At the r²SCAN+rVV10 level, a surface Zn atom (bonded to 3 O, and to N of the adsorbate; 0.1 Å above the adsorbate-free surface's top heavy atom; one of 2 alike) beside the adsorbed product of the step Sn(NMe2)4 → Sn(NMe2)3* + NMe2* on bare wurtzite ZnO(10-10) (coverage 0.75 per nm²) (remark: the product may have lower forms) shows a Zn-O bond length (min) of 1.94 Å, a largest bonded Zn–O distance of 2.02 Å and a Zn(surface)-N(adsorbate) bond distance of 2.06 Å.